DFT results

Task: estimate the RPBE result for spinel LiTi2O4 (space group Fd-3m).
Answer: net magnetization 0.0 Bohr magnetons per atom

Task: estimate the DFT (PBEsol) result for spinel ZnCr2O4 (remark: in its own antiferromagnetic order).
Answer: net magnetization 0.0 Bohr magnetons per atom